crystal & symmetry & system & theory & V/N [Å³ per atom] \\
\hline
Bi3InO6 & Cmc21 & - & r2SCAN & 16 \\
Co14Pd2Si16B & P1 & no spin & r2SCAN & 12 \\
BaCdOTe & P4/nmm & - & HSE06+D3 & 25 \\
SrPO3F & P21/c & - & HSE06 & 14 \\